Computed values

[r2SCAN+rVV10] PbTe3 (Im-3m, #229): perceptual lightness L* = 88, CIELAB a* (+ red, − green) = -6, color parameter b* = -4, chroma C* = 7
[DFT (r2SCAN)] CaCu4As3 (P4/mmm, #123): perceptual lightness L* = 70, CIELAB a* (+ red, − green) = -5, color parameter b* = -2, chroma C* = 5
[DFT (r2SCAN)] Fe6Al2B (Fm-3m, #225): perceptual lightness L* = 77, CIELAB a* (+ red, − green) = 4, color parameter b* = 2, chroma C* = 4
[DFT (r2SCAN)] AgAuZn3 (Pnma): perceptual lightness L* = 89, CIELAB a* (+ red, − green) = 2, color parameter b* = 4, chroma C* = 4
[DFT (r2SCAN)] Hf2GeAs (P4/mmm, #123): perceptual lightness L* = 72, CIELAB a* (+ red, − green) = -2, color parameter b* = -2, chroma C* = 3
[DFT (r2SCAN)] Zr2Cu2P3 (C2/m): perceptual lightness L* = 74, CIELAB a* (+ red, − green) = 0.00, color parameter b* = 1, chroma C* = 2
[DFT (r2SCAN)] BaCu2Ge (Pmmn): perceptual lightness L* = 76, CIELAB a* (+ red, − green) = 2, color parameter b* = 9, chroma C* = 9
[DFT (r2SCAN)] La3Ag4Al4 (Immm): perceptual lightness L* = 76, CIELAB a* (+ red, − green) = -1, color parameter b* = 4, chroma C* = 4